Compound	Symmetry	Method	Remark	Bulk modulus [GPa]	experimental value
cubic ordered Si0.375Ge0.625	P-43m, No. 215	DFT-r2SCAN	-	81	-
triclinic ordered Si2.25Ge0.75N4	P1, No. 1	GFN1-xTB (tight binding)	-	166	-
rhombohedral Zn3Hg2S4Se	R3m, No. 160	Stillinger-Weber (force field)	-	81	-
cubic Se	Pm-3m, No. 221	DFT-PBEsol	-	83	Se (P3121): bulk modulus 8.3 GPa (298 K)
orthorhombic ordered Sn0.375Ge0.375Si0.25	Fmm2, No. 42	PET-OMat-S (machine-learned potential)	-	51	-
Hg2ZnS2Se	P3m1	DFT-PBE	-	51	-
HfZr3N4	Pm-3m	DFT-r2SCAN	-	271	-
monoclinic Ga4Al2P3As3	Cm, No. 8	SevenNet-0 (machine-learned potential)	-	71	-
orthorhombic Sn2GeSiO8	Imm2, No. 44	r2SCAN+D3(BJ)-ATM	-	229	-
tetragonal In	I4/mmm, No. 139	PET-OMAD-S (machine-learned potential)	doubtful	42	bulk modulus 41.1 GPa (tetragonal, 298 K)
tetragonal ordered Si0.5Ge2.5N4	I-4, No. 82	PET-OMAD-S+D3(BJ) (machine-learned potential)	-	204	-
monoclinic Hf2AsO2Br	P2_1, No. 4	MACE-MPA-0+D3(BJ) (machine-learned potential)	-	127	-
monoclinic GaIn3Se3S	Cm, No. 8	SevenNet-l3i5+D3(BJ) (machine-learned potential)	-	30	-
H5AsP2O10	P-1	MACE-MPA-0+D3(BJ) (machine-learned potential)	-	36	-
monoclinic ZnCd2MgTe4	Cm, No. 8	PET-OMat-S (machine-learned potential)	-	36	-
tetragonal PbSn3SeS3	P4/mmm, No. 123	DFT-PBE	-	53	-